Calculated properties

Calculations on monoclinic HfZr₂TiO₈ (Cm) (-1.2% uniaxial strain parallel to [100]) with PBEsol yield a volume of 13.3 Å³/atom.